Crystal  Space group  Method  Remark  Mixing energy relative to Ti2AlN and Ti2AlC in the P63/mmc structure [meV per atom]
Al6 C1 N5 Ti12  P-31m, no. 162  DFT-LDA  doubtful: it includes the strain energy of another functional's geometry  -4.763